First-principles data

Calculations on a C atom occupying a N lattice site (C(N)) in FeRhCo2N (space group P2/m, #10) (site fraction 1/6) with DFT (r2SCAN) yield a density of states within about 0.4 eV of the Fermi level of 0.669 states/eV per atom, a spin polarisation near the Fermi level of -65.09 %, a net spin moment of the cell of 45.14 μB and a largest spin moment on one atom of 2.994 μB.